Computed values

compound & space group & case & functional & remark & result \\
\hline
NiF2(110) & - & reaction Ni(TMEDA)* + 2 F* → Ni vacancy + NiF2(TMEDA)(g) (TMEDA = tetramethylethylenediamine) at a top Ni atom (originally bonded to 5 F), 1.20 nm² cell & RPBE//r²SCAN+rVV10 & not checked against measurements; another spin state is close in energy & ΔE_des of the etch product 2.06 eV \\
non-crystalline Ga-Zn oxide of metal composition Ga:Zn = 1:2 & - & O atom (bonded to 2 Ga and 1 Zn; 2.78 Å from the defect) at an O vacancy holding two H (charge 0; as two H on metals; the missing O was bonded to 2 Ga and 1 Zn; nearest metals Zn at 1.7 Å, Ga at 2.3 Å, Ga at 2.3 Å, Zn at 3.4 Å and Ga at 3.4 Å) & HSE06 on r²SCAN geometries & such values missed their lab check; a learned potential made the glass & ¹⁷O quadrupolar coupling constant C_Q 5.15 MHz \\
non-crystalline Ga-Zn oxide of metal composition Ga:Zn = 2:1 & - & O atom (bonded to 2 Ga and 1 Zn; to 2 Ga without the defect; 3.67 Å from the defect) at an O vacancy with one H 3.6 Å away (charge -1; as H on metal; the missing O was bonded to 2 Ga and 1 Zn; the metals nearest to the vacant site are Ga at 1.5 Å, Ga at 1.6 Å, Zn at 2.1 Å, Ga at 3.2 Å and Ga at 3.2 Å) & LAK on r²SCAN geometries & such values missed their lab check; a learned potential made the glass; metals trap two of the electrons; includes a lasting rearrangement of the glass & ¹⁷O quadrupolar coupling constant C_Q -4.82 MHz \\
wurtzite gallium mononitride & P6₃mc & vacant Ga site adjacent to a S-on-N substitution, charge -1, spin 1/2, about C1 symmetry, nucleus: N with 4 Ga at 1.95 to 1.96 Å, 2.97 Å from the atom with the most spin & r²SCAN on HSE06 geometries & in a test radical the isotropic part was over 25% off the all-electron value & isotropic hyperfine parameter A_iso of ¹⁴N 6.00 MHz; dipolar hyperfine coupling T of ¹⁴N (A∥ = A_iso + 2T) 2.30 MHz \\